- LaMnO6Sb (P312): DFT-HSE06 volume 13.1 Å³ per atom
- A15 niobium-germanium, Ir_Ge center, 25% Ir substitution: DFT-PBEsol near-Fermi-level density of states (DOS, window half-width ≈ 0.4 eV) 0.922 states/eV per atom
- CoFe5(11-20) slab (P-3m1), 7.9 Å thick film: DFT-r2SCAN total magnetic moment per atom 2.60 Bohr magnetons per atom
- Hf3N4Ti (P4/mmm), neutral Va_N center (next to 2 Hf and 4 Ti), supercell size: 32 atoms, reference: pure elements: r²SCAN+SOC energy of formation 2.98 eV
- Ba5GaMg4, slab model of the (110) surface, thickness ≈ 9 Å, indexed as {110} in the underlying cubic cell, Sn substituted for the outermost Ga: DFT-HSE06 calculated bandgap energy 0.00 eV
- CN3Nb3Ti(11-20) slab (R3m), 4.6 Å thick film: r²SCAN+SOC (remark: doubtful: it includes the strain energy of another functional's geometry) surface energy γ 2.80 J/m2
- CuGeTi(0 1 0) slab (Pnma), 9.5 Å thick film: DFT-r2SCAN surface energy γ 1.89 J/m2
- AgIn5La (P4/mmm), neutral La_Ag center, supercell size: 28 atoms, reference: pure elements: MACE-MPA-0 (machine-learned potential) energy of formation 1.60 eV
- InS3Si (C2/m), ultrathin sheet, thickness of 2 layers: rev-vdW-DF2 electron affinity (EA) 4.76 eV
- Ag3Ba2CuO4 (C2/m): DFT-PBEsol volume 17.6 Å³ per atom
- Ag7Pd2(10-10) slab (P-31m), 8.5 Å thick film: r²SCAN+SOC electron work function 4.14 eV
- Co2Ni3Cu2Al7 (Amm2): DFT-r2SCAN near-Fermi-level density of states (DOS, window half-width ≈ 0.4 eV) 0.369 states/eV per atom